Calculated properties

Compound & Symmetry & Functional & E$_{f}$ [eV atom⁻¹] \\
\hline
ordered TaAs$_{0.5}$P$_{0.5}$ & Cm & PBE & -0.74 \\